ζ-Fe2N-type W₂C by DFT-r2SCAN => volumetric mass density 16.89 g cm⁻³, energy relative to competing phases 110 meV atom⁻¹, cohesion energy 7.86 eV/atom, Fermi-level density of states 0.45 per eV per atom [experimental value: W2C (hexagonal): density = 17.15 g/cm³ (X-ray), cohesive energy = 8.44 eV per atom (atomization energy from thermochemical data at 298 K)]
Ta₆CN₂ (#60) by r2SCAN+rVV10 => volumetric mass density 15.58 g cm⁻³, energy relative to competing phases 10 meV atom⁻¹, cohesion energy 8.45 eV/atom, Fermi-level density of states 0.33 per eV per atom
Zr3BeB5 (Cmcm) by DFT-r2SCAN => volumetric mass density 5.80 g cm⁻³, energy relative to competing phases -2 meV atom⁻¹, cohesion energy 6.70 eV/atom, Fermi-level density of states 0.20 per eV per atom
Zr6Sn2O (Fm-3m) by DFT-r2SCAN => volumetric mass density 7.35 g cm⁻³, cohesion energy 5.73 eV/atom, Fermi-level density of states 1.042 per eV per atom
Ti₂AlN MAX phase by DFT-r2SCAN => volumetric mass density 4.34 g cm⁻³, energy relative to competing phases -41 meV atom⁻¹, cohesion energy 5.73 eV/atom, Fermi-level density of states 0.46 per eV per atom [experimental value: density = 4.31 g/cm³ (H phase, 298 K, from X-ray lattice parameters)]
YPd₂O₄ (#88) by DFT-r2SCAN => volumetric mass density 7.35 g cm⁻³, energy relative to competing phases -20 meV atom⁻¹, cohesion energy 5.19 eV/atom, Fermi-level density of states 0.34 per eV per atom
Ta₂Ni₂RuSi (#63) by DFT-r2SCAN => volumetric mass density 12.52 g cm⁻³, energy relative to competing phases 59 meV atom⁻¹, cohesion energy 6.53 eV/atom, Fermi-level density of states 0.83 per eV per atom
Ti5Si4 (Pnma) by DFT-r2SCAN => volumetric mass density 4.30 g cm⁻³, energy relative to competing phases -17 meV atom⁻¹, cohesion energy 5.49 eV/atom, Fermi-level density of states 0.52 per eV per atom [experimental value: Ti5Si4 (tetragonal, P41212): density = 4.25 g/cm³]
Ti2AlSi2 (Pmmn) by DFT-r2SCAN => volumetric mass density 4.00 g cm⁻³, energy relative to competing phases 48 meV atom⁻¹, cohesion energy 5.07 eV/atom, Fermi-level density of states 0.51 per eV per atom
YB₂C₄ (#72) by DFT-PBEsol => volumetric mass density 3.46 g cm⁻³, energy relative to competing phases 105 meV atom⁻¹, Fermi-level density of states 0.21 per eV per atom
Tl₃Ga₅O₁₂ (#8) by r2SCAN+rVV10 => volumetric mass density 7.60 g cm⁻³, energy relative to competing phases 56 meV atom⁻¹, cohesion energy 4.42 eV/atom
Al₁₃Ti₃O₂₁ (#147) by DFT-r2SCAN => volumetric mass density 4.16 g cm⁻³, energy relative to competing phases 47 meV atom⁻¹, cohesion energy 6.36 eV/atom, Fermi-level density of states 0.08 per eV per atom
D023 ZrAl3 (I4/mmm) by DFT-r2SCAN => volumetric mass density 4.15 g cm⁻³, energy relative to competing phases -70 meV atom⁻¹, cohesion energy 4.64 eV/atom, Fermi-level density of states 0.24 per eV per atom [experimental value: density = 4.1 g/cm³ (tetragonal)]
Ti₃Ta₅C₄ (#26) by DFT-r2SCAN => volumetric mass density 11.22 g cm⁻³, energy relative to competing phases 21 meV atom⁻¹, cohesion energy 7.73 eV/atom, Fermi-level density of states 0.45 per eV per atom
YHfN₂F (#164) by DFT-r2SCAN => volumetric mass density 8.11 g cm⁻³, energy relative to competing phases 90 meV atom⁻¹, cohesion energy 6.72 eV/atom
TaCoSi (Pnma) by DFT-PBEsol => volumetric mass density 11.46 g cm⁻³, Fermi-level density of states 0.24 per eV per atom
PbYTaO6 (P2/c) by DFT-r2SCAN => volumetric mass density 8.27 g cm⁻³, cohesion energy 6.23 eV/atom
Ba2SrWO6 (C2/m) by DFT-r2SCAN => volumetric mass density 6.73 g cm⁻³, energy relative to competing phases -37 meV atom⁻¹, cohesion energy 6.08 eV/atom
Tl₂SrO₄ (#62) by DFT-r2SCAN => volumetric mass density 9.15 g cm⁻³, energy relative to competing phases -32 meV atom⁻¹, cohesion energy 3.96 eV/atom
Ti2SnO (P63/mmc) by DFT-r2SCAN => volumetric mass density 6.54 g cm⁻³, energy relative to competing phases 185 meV atom⁻¹, cohesion energy 5.27 eV/atom, Fermi-level density of states 0.58 per eV per atom
SiO₂ (#169) by DFT-r2SCAN => volumetric mass density 2.01 g cm⁻³, energy relative to competing phases 12 meV atom⁻¹, cohesion energy 6.46 eV/atom [experimental value: SiO2 (hexagonal quartz-like): density = 2.65 g/cm³; SiO2 (phase not stated): cohesive energy = 6.43 eV per atom (heats of formation)]
D019 Ni₃In by DFT-PBEsol => volumetric mass density 9.66 g cm⁻³, energy relative to competing phases 18 meV atom⁻¹, Fermi-level density of states 1.15 per eV per atom
Tl₂Cd₅Te₃F₆ (#119) by r2SCAN+rVV10 => volumetric mass density 6.53 g cm⁻³, energy relative to competing phases 41 meV atom⁻¹, cohesion energy 3.06 eV/atom
WO3 (P31m) by DFT-r2SCAN => volumetric mass density 6.36 g cm⁻³, energy relative to competing phases 13 meV atom⁻¹, cohesion energy 6.42 eV/atom [experimental value: WO3 (P21/c): density = 7.16 g/cm³ (specific gravity), cohesive energy = 2439.8 kJ/mol (standard enthalpy of atomisation at 298 K)]